Computed values

formula & case & theory & remark & activation energy from the adsorbed state [eV] & transition-state energy relative to the separated reactants [eV] & reverse activation energy relative to the adsorbed products [eV] \\
\hline
OH-terminated amorphous SiO₂ (4.1 OH nm⁻²) & reaction (O)2Si(SiCl3)Cl* + H2O → (O)2Si(SiCl3)(OH)* + HCl (co-reactant's ligand exchange; following O-H* + Si2Cl6 → O-Si(SiCl3)Cl2* + HCl and then O-H* + O-Si(SiCl3)Cl2* → (O)2Si(SiCl3)Cl* + HCl; the grafted Si is bonded to two O of the surface; SiCl3 = trichlorosilyl), lateral cell size 1.45 nm² & HSE06-D3(BJ)//r2SCAN+rVV10 with a ωB97M-V cluster correction & r2SCAN+rVV10 missed its lab check on barriers; a higher saddle may lie on the way; one patch of a glass that a learned potential made & 0.81 & 0.30 & 0.75 \\